| compound | symmetry | method | remark | energy of formation [eV per atom] | lab value |
|---|---|---|---|---|---|
| phenacite-type Ge3N4 | - | PBE | - | 0.0 | Ge3N4 (phase not stated): formation enthalpy = -15.1 kcal/mol (298 K) |
| Ta3WSi2 | C2 | AM05 | - | -0.5 | - |
| Ir5B4 | P63/mmc | RPBE | doubtful: it includes the strain energy of another functional's geometry | -0.2 | - |
| LaIr3Si2 | P6/mmm | r2SCAN | doubtful: it includes the strain energy of another functional's geometry | -1.0 | - |
| BaPbRu2O6 | I-42m | LDA | doubtful: it includes the strain energy of another functional's geometry | -1.7 | - |
| Hf2RuTiO8 | C222 | PBEsol | - | -2.7 | - |
| Rb2ZnNiCl6 | P-3m1 | PBEsol | - | -1.4 | - |
| LaTiFe4Si4 | C2/m | PBEsol | doubtful: it includes the strain energy of another functional's geometry | -0.5 | - |
| MoRh | R-3m | PBEsol | - | 0.0 | - |
| Y2GaN3 | I4/mmm | PET-OMat-S (machine-learned potential) | - | -1.1 | - |
| TaTiSi2 | Cmmm | MACE-MPA-0 (machine-learned potential) | - | -0.4 | - |
| Ca2TiRuO6 | Pmm2 | PBE | doubtful: it includes the strain energy of another functional's geometry | -2.4 | - |
| Cs2AgBiI6 | P4/mmm | PBEsol | - | -1.0 | - |
| AgAuS | Pnma | PET-OMAD-S (machine-learned potential) | - | 0.1 | - |
| La2HgGeO6 | P4/mmm | PW91 | doubtful: it includes the strain energy of another functional's geometry | -2.0 | - |
| CdSiN2 | P3m1 | SevenNet-l3i5 (machine-learned potential) | - | -0.1 | - |
| Nb4Sb2O | P-6m2 | MACE-MPA-0 (machine-learned potential) | doubtful: it relaxed to a cell whose proportions differ from the given one's by over 8% | -0.3 | - |
| PtGe3Se3Te | P4/mmm | PBE | doubtful: it includes the strain energy of another functional's geometry | -0.1 | - |
| Ga3Al2Sb5 | Imm2 | PBEsol | - | -0.1 | - |
| GaSb | Fm-3m | PBEsol | - | 0.0 | GaSb (F-43m): formation enthalpy = -41.8 kJ/mol, or -0.217 eV/atom (298 K) |
| YSc4N5 | Immm | PBEsol | - | -2.0 | - |
| C1b AuMnSn | - | PBE | - | -0.1 | - |
| SrZn2Ga2 | P4/nmm | SevenNet-l3i5 (machine-learned potential) | - | -0.4 | - |
| Pb2CoSe2Te | P3m1 | vdW-DF-cx | - | -0.2 | - |